First-principles data

ScBi<sub>3</sub>Fe<sub>2</sub>O<sub>9</sub> (space group C2/m) by hybrid DFT (HSE06) => maximum local spin moment 4.098 μB